{"formula": "CoCl", "sg": "P63/mmc", "case": "double counting: following, kelvin: 600", "xc": "PBEsol+DMFT at 600 K", "magnetic-ion character at the poorer band edge in DMFT, set to 0 if gapless or if a wide band determines the gap [%]": 0.0}
{"formula": "tetragonal Tl2HgSiTe4", "sg": "P4/nbm, No. 125", "xc": "HSE06", "theoretical minimum direct band gap [eV]": 0.97}